Compound; Space group; Case; Theory; Result
tetragonal Y4FeRuNi2; I4/mmm, #139; under biaxial strain of -2.25% in the (110) plane, other dimensions fixed; r2SCAN meta-GGA; "average nearest-neighbour interatomic distance 2.866 Å; minimum distance from Fe to its nearest neighbors 2.867 Å; longest Fe–neighbour distance in the first coordination sphere 2.867 Å"
Y3PdAg2; P-3m1; -; HSE06 hybrid DFT; ΔH_f -0.56 eV atom⁻¹
orthorhombic Hg4Se2STe; Amm2, #38; -; SevenNet-l3i5+D3(BJ) (machine-learned potential); cell volume per atom 30.1 Å^3/atom
orthorhombic Zn4SSe2Te; Amm2, #38; -; PET-OMat-S+D3(BJ) (machine-learned potential); ΔH_f -0.60 eV atom⁻¹
tetragonal CdLaZnIn2; I4mm, #107; -; r2SCAN+rVV10; calculated bandgap energy 0.00 eV
SrPb5Te6; C2/m; at 1.5 GPa; HSE06 hybrid DFT; "a 7.937 Å; cell parameter along the b axis 13.74 Å; unit-cell parameter c 7.935 Å; mass per unit volume 7.687 g/cm^3; average nearest-neighbour interatomic distance 3.221 Å"
monoclinic NbWMoS6; Cm, #8; -; HSE06+D3(BJ); cell volume per atom 17.0 Å^3/atom
tetragonal SrRh2SiAs; I4mm, #107; -; r2SCAN+rVV10; D(E) averaged from about 0.2 eV below to about 0.2 eV above E_F 0.516 states/eV per atom